Calculated properties

When the band of the Mg-O stretch of OH2 bonded to Mg (one mode per cell) at the reacting site before the step Mg-O-H* + HfCl4 → Mg-O-HfCl3* + HCl (earlier: MgCp2 binds at O-H and loses Cp as CpH, then H2O replaces the grafted group's Cp with OH, releasing CpH) on α-cristobalite SiO2(101) with 4.9 single silanols per nm² (1.6 nm² cell) is calculated with r2SCAN+rVV10 (remark: such values missed their lab check in r2SCAN+rVV10; other bonds also changed, which the equation doesn't show; less sure, as it couples to atoms that were held), the band position (harmonic approximation) is 443 1/cm and the ω$_{harm}$ (D in place of H) is 433 1/cm.

We ran r2SCAN+rVV10 on the band of the symmetric N-H stretch of weakly hydrogen-bonded NH2 bonded to Si (one mode per cell) at the reacting site after the step N-H* + Hf(NMe2)4 → N-Hf(NMe2)3* + HNMe2 on a-Si$_{3}$N$_{4}$ with 4.3 NH$_{2}$ sites/nm² and 4.3 NH sites/nm² (1.2 nm² cell) (remark: such values missed their lab check in r2SCAN+rVV10; one small patch, and a learned potential made the glass; the product may have lower forms) and found that its band position (harmonic approximation) is 3462 1/cm and its ω$_{harm}$ (D in place of H) is 2503 1/cm.

We ran rev-vdW-DF2 on the band of the bend of CH bonded to two C and Ru (mixed with the C-C stretch of CH bonded to two C and Ru; the 3rd highest in wavenumber of 5 such; 3 modes per cell) at the reacting site after the step Si-H* + Ru(EtCp)(dmpd) → Si-Ru(EtCp)* + Hdmpd (dmpd = 2,4-dimethylpentadienyl) on Si(100)-(2×1)-H phase with all dimers doubly occupied as H–Si–Si–H (1.2 nm² cell) (remark: the product may have lower forms) and found that its harmonic freq. (intensity-weighted avg.) is 1009 1/cm.

When a loss peak (mostly the O-H stretch of OH bonded to two Hf) in the infrared difference spectrum (after less before, reacting groups only, field normal to the surface, 20 cm-1 line width) of the step O-H* + MoO2Cl2 → O-MoO2Cl* + HCl on HfO$_{2}$(001) (monoclinic, hydroxylated, 7.6 bridging OH/nm²) (1.1 nm² cell) is calculated with r2SCAN+rVV10 (remark: such values missed their lab check in r2SCAN+rVV10; the product may have lower forms), the band position (harmonic approximation) is 3817 1/cm.